Task: estimate the r2SCAN with the gap of HSE06, with independent particles result for Ba2LaTaO6 (C2/m).
Answer: highest principal refractive index at 450 nm 2.10

Q: What does r2SCAN with the gap of HSE06, with independent particles give for cubic double perovskite barium magnesium tungstate?
A: The highest principal refractive index at 450 nm is 2.19.

Q: What does r2SCAN with the gap of HSE06, with independent particles give for cubic barium zirconium oxide (Pm3̄m)?
A: The highest principal refractive index at 450 nm is 2.11.

Task: estimate the r2SCAN with the gap of HSE06, with independent particles result for Sr3ZnNb2O9 (P-3m1).
Answer: highest principal refractive index at 450 nm 2.17

Task: estimate the r2SCAN with the gap of HSE06, with independent particles result for orthorhombic Mg₂WO₅ (Cmcm).
Answer: highest principal refractive index at 450 nm 2.15

Q: What does r2SCAN with the gap of HSE06, with independent particles give for trigonal Ba₃ZnNb₂O₉ (barium zinc niobium oxide) (P3̄m1)?
A: The highest principal refractive index at 450 nm is 2.24.

Q: What does r2SCAN with the gap of HSE06, with independent particles give for cubic SrTiO3 (Pm-3m)?
A: The highest principal refractive index at 450 nm is 2.40.

Task: estimate the r2SCAN with the gap of HSE06, with independent particles result for monoclinic ScGaO₃ (C2/m).
Answer: highest principal refractive index at 450 nm 1.98